Simulation summary

Within ωB97M-V//r2SCAN+rVV10 with a CCSD(T) cluster correction, the reaction O-Si(nPr)Cl2* + H2O → O-SiCl2(OH)* + C3H8 (co-reactant's ligand exchange; following O-H* + Si(nPr)Cl3 → O-Si(nPr)Cl2* + HCl; the grafted Si is bonded to one O of the surface) on α-cristobalite SiO₂(101) terminated by 4.9 non-geminal single silanol groups per nm² (cell cross-section 1.63 nm² parallel to the surface) (remark: r2SCAN+rVV10 missed its lab check on barriers; a higher saddle may lie on the way) is found to have a barrier height referenced to the adsorbed state of 2.48 eV, an apparent barrier referenced to separated reactants of 1.82 eV and a reverse activation barrier measured from the adsorbed final state of 3.02 eV.
Within HSE06-D3(BJ)//r2SCAN+rVV10, the reaction SiH4(g) + Cl* → H* + SiH3Cl(g) (exchange with a surface group; the two bonds swap partners) at a surface Si atom on chlorine-terminated Si(111) surface (cell cross-section 1.15 nm² parallel to the surface) (remark: not checked against measurements) is found to have a barrier height referenced to the adsorbed state of 2.03 eV, an apparent barrier referenced to separated reactants of 1.85 eV, a reverse activation barrier measured from the adsorbed final state of 2.16 eV and an effective energy barrier including the desorption step (largest climb from any state to any later state) of 2.03 eV.